First-principles data

BaVO₃ [P6₃/mmc, No. 194] / r2SCAN meta-GGA / atomic volume 13 Å3/atom
AuGaHfO₃ [C2/c, No. 15] / r2SCAN meta-GGA / atomic volume 13 Å3/atom
FeIn₂Si [Cmcm, No. 63] / r2SCAN meta-GGA / magnetization M 0.0 μB/atom
TiF₄ [P6₃/m, No. 176] / r²SCAN+U+rVV10 / mass density 2.83 g/cm3 [measured: TiF4 (Pnma): density 2.798 g/cm³ (293.7 K)]